hybrid DFT (HSE06) predicts that YAsTe (Pnma) has a theoretical minimum vertical gap between the valence and conduction bands of 0.60 eV, a theoretical band gap in the presence of spin-orbit coupling of 0.53 eV and a theoretical minimum vertical band gap in the presence of SOC of 0.56 eV.
r2SCAN+U gives V$_2$CrO$_4$ (I4$_1$/a) a theoretical minimum vertical gap between the valence and conduction bands of 0.73 eV.
hybrid DFT (HSE06) predicts that TiNa$_6$I$_8$ (R$\bar{3}$m) has a theoretical minimum vertical gap between the valence and conduction bands of 2.88 eV and a theoretical band gap in the presence of spin-orbit coupling of 2.77 eV.
hybrid DFT (HSE06) predicts that Al$_{11}$NaO$_{17}$ (R3m) has a theoretical minimum vertical gap between the valence and conduction bands of 6.41 eV and a theoretical band gap in the presence of spin-orbit coupling of 6.36 eV. As measured, Al11NaO17 (β-alumina, P63/mmc) has a band gap of 6.0 eV.